| compound | space group | system | theory | remark | result |
|---|---|---|---|---|---|
| La23GdCu7AuO48 | Cm | - | r2SCAN+U | - | ΔHf -3.02 eV per atom |
| SeTeW | R3m | - | HSE06 | - | calculated band gap Eg 1.31 eV |
| (10-11)-oriented NbO3Ra surface | P6_3/mmc | - | r2SCAN+rVV10 | - | surface energy γ 1.20 J/m² |
| (001)-oriented Co5Ga4Ge surface | P2_12_12_1 | - | RPBE | - | H adsorption energy (RPBE) -0.20 eV; Cl adsorption energy (RPBE) -0.81 eV; RPBE adsorption energy of H relative to that of Cl 0.61 eV |
| Ga2La4O | I4/mmm | - | r2SCAN+rVV10 | - | cell volume per atom 27.4 Å³ per atom |
| (11-20)-oriented Ag3Zn4 surface | P6_3/m | - | r2SCAN | - | surface energy γ 0.92 J/m² |
| copper indium sulfide | Pna2_1 | - | HSE06 | - | net magnetization 0.00 μB per atom |
| Ag15Cd8ZnGe7BSe32 | P1 | (011) surface | r2SCAN | may be polar | surface energy γ 0.32 J/m² |